DFT results

According to r2SCAN+rVV10, the reaction GaCl(g) → GaCl* (adsorption of a growth species) on bare AlAs(110) (slab area 1.36 nm² per cell) has a shortest bond from the adsorbed Ga to the surface's As of 2.63 Å, a shortest bond from the adsorbed Ga to the surface's Al of 2.76 Å and a shortest bond from the adsorbed Cl to the surface's Al of 2.27 Å.